* Zn3MgSe2Te2 (P3m1, No. 156): DFT-r2SCAN a 8.413 Å, length of lattice vector c 13.97 Å
* W2Sc2C3 (C2/m, No. 12): DFT-PBEsol formation energy from the elements -0.50 eV per atom
* TaGeSb(100) surface (P4/nmm, No. 129), 11.1 Å slab: DFT-r2SCAN work function 4.42 eV
* Ga6P3As2Sb (Pm, No. 6), neutral V_Ga center (site 1 of 6), 24 atoms/cell: DFT (LDA) (remark: doubtful: the moment doesn't fit the electron count, so bands are partly filled on this k-mesh) total spin magnetic moment of the cell 0.694 Bohr magnetons, highest spin moment of any atom 0.198 Bohr magnetons
* SrMn2C2 (I4/mmm), (100) surface, 7.1 Å film: DFT-PBEsol DOS within ~0.2 eV of EF 0.749 states/eV per atom, spin polarization ratio near the Fermi energy -26.18 %, highest spin moment of any atom 1.417 Bohr magnetons
* Pd12TiZr3 (P-3m1, No. 164): rev-vdW-DF2 DOS within ~0.4 eV of EF 0.292 states/eV per atom
* K4HClBr2 (P2/m, No. 10), Se_Cl center, on 1 of 4 sublattice sites: DFT-r2SCAN substitutional energy 3.35 eV
* LaAu, (001) film, about 9 Å thick, with Si for the outermost Au: DFT-r2SCAN work function 2.65 eV